We ran r²SCAN on BiF5 in I4/m and found that its F2 release energy is 1.19 eV per molecule and its first-step weight loss due to F2 release is 12.5 %.